r2SCAN predicts that a C dangling bond (backed by three C, a C on a Si site of the top layer) with added Br near the interface of SiO2 on the polar faces of 4H-SiC (model 4) (d = 1.1 Å into 4H-SiC, interface 1: SiO2/Si-face 4H-SiC(0001)) (remark: one site in one model; the site was built around H, so may be tight; a lower structure may be missing; its depth differs with its charge; not checked against measurements) has an E_bind of Br (isolated-atom reference, positive = stable against loss of the atom), same charge 0 with and without the atom of 1.63 eV, a binding energy of Br relative to the gas-phase atom (Fermi energy at the valence-band maximum of 4H-SiC, positive if favourable) of 0.59 eV, a binding energy relative to an isolated Br atom with the Fermi level at midgap of 4H-SiC (positive = bound) of 1.63 eV and a bromine binding energy referenced to the isolated atom in the n-type limit (Fermi energy at the CBM of 4H-SiC, positive if favorable) of 1.63 eV.